Simulation summary

Compound & Case & Functional & Remark & Mean Br-In ICOHP (added Br bonded to 2 In) [eV] & Mean Br-In bond order ICOBI (added Br bonded to 2 In) \\
\hline
(111)-oriented bixbyite-phase In₂O₃ with HBr adsorbed on its previously bare surface at an areal density of 0.6 nm⁻² & surface area of 1.78 nm² per cell & r2SCAN+rVV10 & from a provisional projection & -2.46 & 0.38 \\